AgHgPS4 (space group Pc, No. 7) by r²SCAN => gap slope with pressure 38.9 meV/GPa, calculated gap slope with log volume -1.31 eV, calculated least direct gap slope with log volume -1.68 eV, hydrostatic bulk modulus 33.8 GPa
C2H7GdO8S (space group P-1) by r²SCAN+rVV10 => gap slope with pressure 78.3 meV/GPa, calculated gap slope with log volume -4.05 eV, calculated least direct gap slope with log volume -4.60 eV, log moment slope with log volume 0.00, hydrostatic bulk modulus 51.8 GPa
GdAlO3 perovskite (space group Pnma) by r²SCAN => gap slope with pressure 8.0 meV/GPa, calculated gap slope with log volume -1.61 eV, calculated least direct gap slope with log volume -1.69 eV, log moment slope with log volume 0.02, hydrostatic bulk modulus 202 GPa; vs measured: bulk modulus 203 GPa (perovskite, adiabatic aggregate value)
Na5Tm4Si4O16F (space group I-4, No. 82) by r²SCAN (remark: 4f levels left out) => gap slope with pressure 59.5 meV/GPa, calculated gap slope with log volume -7.44 eV, calculated least direct gap slope with log volume -7.65 eV, hydrostatic bulk modulus 125 GPa
CuPdSbS3 (space group P212121, No. 19) by r²SCAN => gap slope with pressure -24.4 meV/GPa, calculated gap slope with log volume 1.28 eV, calculated least direct gap slope with log volume 1.24 eV, hydrostatic bulk modulus 52.5 GPa
K2W2O7 (space group P21/c, No. 14) by r²SCAN => gap slope with pressure -23.1 meV/GPa, calculated gap slope with log volume 1.20 eV, calculated least direct gap slope with log volume 1.44 eV, hydrostatic bulk modulus 52.0 GPa
LiSnI3 (space group Cmc21, No. 36) by r²SCAN+rVV10 => gap slope with pressure -107 meV/GPa, calculated gap slope with log volume 1.49 eV, calculated least direct gap slope with log volume 2.03 eV, hydrostatic bulk modulus 14.0 GPa
GeTe2O6 (space group C2/c, No. 15) by r²SCAN => gap slope with pressure -34.0 meV/GPa, calculated gap slope with log volume 0.18 eV, calculated least direct gap slope with log volume 0.48 eV, hydrostatic bulk modulus 5.2 GPa
Ba2ErRuO6 (space group Fm-3m) by r²SCAN (remark: 4f levels left out; 4f moments left out) => gap slope with pressure -9.2 meV/GPa, calculated gap slope with log volume 1.42 eV, calculated least direct gap slope with log volume 1.22 eV, log moment slope with log volume 0.16, hydrostatic bulk modulus 154 GPa
Y(SeO3)F (space group P21/m) by r²SCAN => gap slope with pressure -143 meV/GPa, calculated gap slope with log volume 7.96 eV, calculated least direct gap slope with log volume 6.46 eV, hydrostatic bulk modulus 55.7 GPa
SrAgScTe3 (space group Cmcm, No. 63) by r²SCAN+rVV10 => gap slope with pressure -39.8 meV/GPa, calculated gap slope with log volume 1.77 eV, calculated least direct gap slope with log volume 1.32 eV, hydrostatic bulk modulus 44.4 GPa
SrCaZnSbAs (space group Cmc21, No. 36) by r²SCAN+rVV10 => gap slope with pressure -37.4 meV/GPa, calculated gap slope with log volume 1.77 eV, hydrostatic bulk modulus 47.4 GPa